Formula & Space group & System & Theory & Remark & E_f [eV per atom] \\
\hline
AlGaTe2 & P4/nmm & 4 + 4 superlattice & LDA & doubtful: it includes the strain energy of another functional's geometry & -0.25 \\
Zn₂SiGeP₄ & Pm, No. 6 & (1,1) superlattice & r²SCAN & - & -0.23 \\